DFT results

LaRu2AlGe (I4mm, No. 107) by r2SCAN meta-GGA -> E_form -0.65 eV/atom
La2Pt3Ge5 (Ibam, No. 72) by r2SCAN meta-GGA -> E_form -0.93 eV/atom
Ba3Nd2Y2O9 (R32, No. 155) by r2SCAN meta-GGA -> E_form -3.38 eV/atom
cadmium tetrathiocyanatomercurate(II) (I-4, No. 82) by r2SCAN meta-GGA -> E_form 0.15 eV/atom
Cs4Pd7H4 (P-3m1, No. 164) by r2SCAN meta-GGA -> E_form -0.20 eV/atom
stannous sulfide (P21/m, No. 11) by vdW-DF-cx -> E_form -0.52 eV/atom; vs lab value: SnS (Pnma): formation enthalpy = -100 kJ/mol, or -0.5182 eV/atom (298 K)
GaGeS (R-3m, No. 166) by r2SCAN meta-GGA -> E_form -0.47 eV/atom
ReO2I2 (I4/mmm, No. 139) by r²SCAN+rVV10 -> E_form -0.96 eV/atom